r2SCAN run on Ti4NbCo5 (P4/mmm), at 1.5 GPa finished: electronic DOS in a window of about ±0.2 eV centered on the Fermi energy = 0.577 states/eV per atom, spin polarization near EF = 62.87 %, maximum local spin moment = 1.550 μ_B
rVV10 run on ZrSeTe (C2/m), +1.6% [100] uniaxial strain finished: electronic DOS in a window of about ±0.2 eV centered on the Fermi energy = 0.171 states/eV per atom, strain energy per atom = 0.741 meV/atom, longitudinal stress in uniaxial tension (+) or compression (−) = 0.491 GPa
HISS run on Zr3Ir2In3 (P-62m) finished: electronic DOS in a window of about ±0.2 eV centered on the Fermi energy = 0.252 states/eV per atom
r2SCAN run on Cu2In3 (P-3m1) finished: electronic DOS in a window of about ±0.2 eV centered on the Fermi energy = 0.376 states/eV per atom, direction-averaged Drude plasma frequency = 7.549 eV, unscreened plasma energy in the basal plane = 7.641 eV, free-carrier plasma energy in the c direction = 7.363 eV, ρ0λ averaged over transport directions = 9.914 10⁻¹⁶ Ω m², ρλ perpendicular to the c-axis = 9.839 10⁻¹⁶ Ω m²
MS-B86bl run on Zr2AgAl (P4/mmm), +1.5% uniaxial strain along [110], other dimensions held (remark: doubtful: the average over energy may be far from the value at the Fermi level itself, and can even change the other way) finished: electronic DOS in a window of about ±0.2 eV centered on the Fermi energy = 0.813 states/eV per atom
GAM run on Hf2Nb2CN3 (Cmmm) finished: electronic DOS in a window of about ±0.2 eV centered on the Fermi energy = 0.318 states/eV per atom
WC run on Cr2Mn3Al (P4/mmm) finished: electronic DOS in a window of about ±0.2 eV centered on the Fermi energy = 0.683 states/eV per atom
LDA run on ScSb (P63/mmc), at 2 GPa finished: electronic DOS in a window of about ±0.2 eV centered on the Fermi energy = 0.252 states/eV per atom, average Fermi velocity = 5.231 10⁵ m/s
BEEF-vdW run on ScCuAg (I4mm) finished: electronic DOS in a window of about ±0.2 eV centered on the Fermi energy = 0.429 states/eV per atom, average Fermi velocity = 4.797 10⁵ m/s
MN15-L run on Sc2ZrN3 (Immm), -1% [010] uniaxial strain finished: electronic DOS in a window of about ±0.2 eV centered on the Fermi energy = 0.175 states/eV per atom
LDA run on ordered Sn0.4Ge0.2Si0.4 (R-3m), biaxial ε∥ = -0.8%, (0001) plane finished: electronic DOS in a window of about ±0.2 eV centered on the Fermi energy = 0.149 states/eV per atom, strain energy per atom = 1.222 meV/atom, mean biaxial stress (tension positive) = -1.040 GPa
HSE06 run on Sr2RhGa (R3m) finished: electronic DOS in a window of about ±0.2 eV centered on the Fermi energy = 0.549 states/eV per atom